Task: estimate the r²SCAN result for the Cd$_5$SSe$_4$(100) surface (Imm2) (t$_{film}$ = 8.7 Å).
Answer: IP 6.05 eV

Task: estimate the PBE result for Al$_8$CoCu$_2$Ru (I4/mmm).
Answer: DOS within ~0.4 eV of E$_F$ 0.424 states/eV per atom

Q: What does PBE give for neutral Te on the S site (site 2 of 6) in HgS$_6$Te$_2$Zn$_7$ (P3m1) (relative to the pure elements, supercell of 48 atoms) (remark: doubtful: it includes the strain energy of another functional's geometry)?
A: The formation energy is 1.18 eV.

Task: estimate the r²SCAN result for Ge5STe4 (Cm).
Answer: harmonic average of the effective mass of holes over crystal directions 0.056 m_0

Q: What does MACE-MPA-0 (machine-learned potential) give for a neutral Si-on-V antisite in ScVSi2S2 (P4mm) (24-atom cell, from the pure elements)?
A: The formation energy is 2.27 eV.

Q: What does LDA give for the C$_2$NbTa(110) surface (P4/mmm) (t$_{film}$ = 4.4 Å)?
A: The surface energy γ is 2.07 J m-2.

Q: What does r²SCAN give for a (100)-oriented surface of titanium orthosilicate (TiSiO$_4$) (Cmmm) (t$_{film}$ = 9.4 Å)?
A: The theoretical minimum direct energy gap is 0.971 eV.

Q: What does LAK give for the NbO$_5$V(100) surface (Pmn2$_1$) (t$_{film}$ = 9.3 Å)?
A: The theoretical minimum direct energy gap is 2.260 eV.

Q: What does MACE-MPA-0 (machine-learned potential) give for a neutral Sb monovacancy (site 3 of 3) in Al$_3$AsSb$_2$ (P$\bar{4}$m2) (relative to the pure elements, supercell of 24 atoms)?
A: The formation energy is 2.98 eV.

Q: What does r²SCAN give for CCr$_6$Cu$_2$N (Fm$\bar{3}$m)?
A: The maximum zone-centre vibrational frequency of the computational cell is 785.0 cm⁻¹.

Task: estimate the r²SCAN result for a neutral Sb monovacancy (3-fold site) in a sheet of antimony(III) selenide (Sb$_2$Se$_3$) (selenium-rich, 30 atoms/cell) (remark: doubtful: it includes the strain energy of another functional's geometry).
Answer: formation energy 1.39 eV

Q: What does LDA give for the AlAs$_4$Ga$_3$(11$\bar{2}$0) surface (P3m1) (t$_{film}$ = 4.0 Å)?
A: The CBM depth below vacuum is 3.80 eV.

Q: What does HSE06 give for the (001) surface of InI (Cmcm) (11.7 Å film)?
A: The theoretical minimum direct energy gap is 1.978 eV.

Task: estimate the PBEsol result for C$_5$Hf$_4$Nb (I4/mmm).
Answer: volume per atom 11.9 Å^3/atom

Q: What does PBEsol give for a Ti atom occupying a Fe lattice site in rhombohedral bismuth iron oxide (R3c) (substituted fraction x = 1/6) (remark: doubtful: the moment doesn't fit the electron count, so bands are partly filled on this k-mesh)?
A: The net spin magnetic moment per cell is 4.373 Bohr magnetons and the maximum local spin moment is 3.651 Bohr magnetons.

Q: What does PBEsol give for distrontium nitride (Sr$_2$N) (R$\bar{3}$m)?
A: The DOS within ~0.2 eV of E$_F$ is 0.327 states/eV per atom and the Fermi velocity averaged over the Fermi surface is 4.587 10⁵ m/s.

Task: estimate the Stillinger-Weber (force field) result for Zn2SeTe (P3m1) (remark: without LO-TO splitting).
Answer: maximum zone-center phonon frequency (no LO-TO splitting) 314 cm⁻¹

Q: What does r2SCAN+D3(BJ) give for S$_2$Se$_4$Sn$_3$ (P$\bar{1}$)?
A: The formation enthalpy is -0.48 eV atom⁻¹.

Q: What does r2SCAN+rVV10 give for a (11-20) film of AlBN$_2$ (~9 Å thick, indexed on the ordered crystal's axes, outermost Al replaced by Sb)?
A: The CBM depth below vacuum is 1.77 eV.

Task: estimate the r²SCAN result for Ba$_2$O$_9$Sn$_3$Sr (P$\bar{3}$m1).
Answer: a 5.819 Å and lattice parameter c 7.119 Å

Q: What does HSE06@PBE give for the (110) surface of zinc-blende AlP (F-43m) (5.8 Å film)?
A: The IP is 6.06 eV.

Q: What does PBE give for alpha-cristobalite SiO2 (P41212)?
A: The theoretical band-gap energy is 5.84 eV.
Experimentally, SiO2 (amorphous, fused silica) has a band gap of 8.9 eV.

Q: What does PBE+D3(BJ) give for a Cl atom occupying a S lattice site in Ga$_4$SSe$_2$Te (R3m) (substituted fraction x = 1/4)?
A: The a is 3.847 Å, the lattice parameter c is 47.40 Å, the ⟨d⟩ from the doped site to its 3 NNs is 2.678 Å and the relative change in volume per atom is 0.933 %.

Task: estimate the PBEsol result for the (100) surface of Co2NiSi6 (I4/mmm) (3.8 Å film).
Answer: density of states at the Fermi level 0.469 states/eV per atom